DFT results

[PBE+D3(BJ)] ordered W0.5Mo0.5O2 (space group P-6m2), neutral Mo-on-W antisite (Mo_W), 24-atom host supercell, chemical potentials taken from the elemental phases: formation energy = -0.05 eV
[PBE+D3] ordered In0.75Ga0.25As (space group P-43m), neutral vacant In site (Va_In), 32-atom host supercell, chemical potentials taken from the elemental phases (remark: doubtful: it includes the strain energy of another functional's geometry): formation energy = 3.45 eV
[GGA-PBE] ordered Ga0.5Al1.5O3 (space group R3), neutral H interstitial (H_i), 40-atom host supercell, chemical potentials taken from the elemental phases (remark: doubtful: it includes the strain energy of another functional's geometry): formation energy = 3.97 eV
[r²SCAN] Al5 In1 N6 (space group Cm), neutral vacant Al site (Va_Al) (site 1 of 5), 36-atom host supercell, chemical potentials taken from the elemental phases: formation energy = 9.23 eV
[GGA-PBEsol] As3 Ga7 P4 (space group R3), neutral vacant Ga site (Va_Ga) (site 3 of 3), 42-atom host supercell, chemical potentials taken from the elemental phases (remark: doubtful): formation energy = 4.07 eV
[r²SCAN] Zr2InC MAX phase (space group P63/mmc), neutral C vacancy, 32-atom cell, from the pure elements: formation energy = 3.48 eV
[SevenNet-l3i5+D3(BJ) (machine-learned potential)] In1 O3 Sc1 (space group P63/mmc), neutral vacant O site (Va_O) (3-fold site), 30-atom host supercell, chemical potentials taken from the elemental phases: formation energy = 6.50 eV
[GGA-PBEsol] defect chalcopyrite ZnGa2S4, neutral S self-interstitial (S_i), 35-atom host supercell, chemical potentials taken from the elemental phases: formation energy = 1.94 eV
[GGA-PBE] α-quartz GeO2 (space group P3121), neutral Cu interstitial (Cu_i), Ge-rich limit, 27-atom supercell (remark: doubtful: it includes the strain energy of another functional's geometry): formation energy = 2.57 eV
[GGA-PBEsol] B1 Ru1 Sc1 (space group P31m), neutral vacant Sc site (Va_Sc), 27-atom host supercell, chemical potentials taken from the elemental phases: formation energy = 4.99 eV
[GGA-PBEsol] β-MoB, neutral O interstitial (O_i), Mo-rich limit, 28-atom supercell: formation energy = 2.99 eV
[GGA-PBE] Al1 As2 Bi2 Ga3 (space group P3m1), neutral Al-on-Ga antisite (Al_Ga) (site 2 of 3), 32-atom host supercell, chemical potentials taken from the elemental phases: formation energy = -0.14 eV
[r²SCAN] Ni2 Pd3 Pt1 Si3 (space group Amm2), neutral vacant Ni site (Va_Ni), 36-atom host supercell, chemical potentials taken from the elemental phases (remark: doubtful: it includes the strain energy of another functional's geometry): formation energy = 1.24 eV
[GGA-PBE] C2 Mo3 P1 (space group R32), neutral vacant C site (Va_C), 24-atom host supercell, chemical potentials taken from the elemental phases: formation energy = 1.71 eV
[r²SCAN] In1 Sb1 Te3 (space group P-1), neutral Sb-on-In antisite (Sb_In), 30-atom host supercell, chemical potentials taken from the elemental phases (remark: doubtful: it includes the strain energy of another functional's geometry): formation energy = 0.65 eV
[PBE+D3(BJ)] TiPt3SSe7 (space group Pm), neutral Se vacancy (site 5 of 7), 24-atom cell, from the pure elements: formation energy = 1.97 eV